DFT results

SnCdBe4S6 [P2/m, monoclinic] / PET-OMat-S (machine-learned potential) (remark: doubtful: it relaxed to a cell whose proportions differ from the given one's by over 8%) / formation energy: -0.43 eV/atom
SnNi7 [Fm-3m, cubic] / GAM (remark: doubtful: it includes the strain energy of another functional's geometry) / formation energy: -0.09 eV/atom
Mo4Ir3Ni3 [P3m1] / DFT (PBEsol) / formation energy: 0.08 eV/atom
Sc3CuO [P4/mbm] / r2SCAN+D3(BJ) / formation energy: -1.45 eV/atom
CdCu2SiS4 [Ama2, orthorhombic] / r2SCAN+SOC (remark: doubtful: it includes the strain energy of another functional's geometry) / formation energy: -0.50 eV/atom
Mn2NbS4 [C2/m] / TM (remark: doubtful: it includes the strain energy of another functional's geometry) / formation energy: -0.81 eV/atom
dipotassium carbonate (K2CO3) [P2_1/m, monoclinic] / DFT-LDA (remark: doubtful: it includes the strain energy of another functional's geometry) / formation energy: -2.01 eV/atom; vs expt.: K2CO3 (P21/c): formation enthalpy = -1150.2 kJ/mol (powder, 298.15 K, solution calorimetry)
In4NP2As [P3m1, trigonal] / optPBE-vdW / formation energy: -0.02 eV/atom
ZnPb2Se2Te [I-4m2, tetragonal] / SevenNet-0 (machine-learned potential) / formation energy: -0.45 eV/atom
AuSrAs [P-6m2, hexagonal] / DFT (PBEsol) / formation energy: -0.91 eV/atom
TiSSe [I2_12_12_1, orthorhombic] / PET-OMAD-S (machine-learned potential) / formation energy: -0.92 eV/atom
AlGa2PSe3 [Cm, monoclinic] / SCAN+rVV10 (remark: doubtful: it includes the strain energy of another functional's geometry) / formation energy: -0.67 eV/atom
SnSi5C6 [P-4m2] / RPA@r2SCAN / formation energy: -0.12 eV/atom
Mg5CaAs4 [P-3m1, trigonal] / DFT (PBEsol) / formation energy: -0.77 eV/atom
WCeO4 [C2/c, monoclinic] / r2SCAN meta-GGA (remark: doubtful: it includes the strain energy of another functional's geometry) / formation energy: -2.88 eV/atom
C12H12Br12 [P-1, triclinic] / r2SCAN+rVV10 / formation energy: -0.11 eV/atom
InNa5F8 [C2/m, monoclinic] / r2SCAN meta-GGA / formation energy: -2.94 eV/atom
RuNb3Zr [R3m, rhombohedral] / HSE06 hybrid DFT (remark: doubtful: it includes the strain energy of another functional's geometry) / formation energy: -0.17 eV/atom
AuLi3Cl4 [R3m, rhombohedral] / PET-MAD-S 1.6+D3(BJ) (machine-learned potential) / formation energy: -1.58 eV/atom
Ni2CrAlC [P4/mmm, tetragonal] / DFT (PBEsol) / formation energy: -0.20 eV/atom
Sn4CuLiScHf [Pmm2, orthorhombic] / AM05 (remark: doubtful: it includes the strain energy of another functional's geometry) / formation energy: -0.33 eV/atom
Pd2LaCaAs2 [P-3m1, trigonal] / HSE06 hybrid DFT (remark: doubtful: it includes the strain energy of another functional's geometry) / formation energy: -1.32 eV/atom
NiLaCd2 [Cmcm, orthorhombic] / HSE06 hybrid DFT (remark: doubtful: it includes the strain energy of another functional's geometry) / formation energy: -0.39 eV/atom
VNb2Si2 [P4/mbm, tetragonal] / SCAN / formation energy: -0.62 eV/atom
C4H10Se [P1] / rVV10 / formation energy: -0.17 eV/atom
Sr2TeSe2 [I4/mmm] / DFT (PBEsol) / formation energy: -1.52 eV/atom
SbSnPS6 [R3] / LAK (remark: doubtful: it includes the strain energy of another functional's geometry) / formation energy: -0.13 eV/atom
Pd2Ti2GeSi [Pmc2_1, orthorhombic] / HSE06 hybrid DFT / formation energy: -0.90 eV/atom
Ag2AlGaTe4 [I-4] / DFT (PBEsol) / formation energy: -0.26 eV/atom
GaCsCl3 [Pm-3m, cubic] / r2SCAN meta-GGA / formation energy: -1.58 eV/atom
Pt5Rh2 [C2/m, monoclinic] / PET-OMAD-S (machine-learned potential) / formation energy: -0.02 eV/atom
CaMgAg3AuIn2 [R3m], R3m order with 17% unlike pairs / SevenNet-0 (machine-learned potential) / formation energy: -0.30 eV/atom